Simulation summary

Task: estimate the r²SCAN result for cubic Ca6O8Si (Fm-3m).
Answer: B0 121 GPa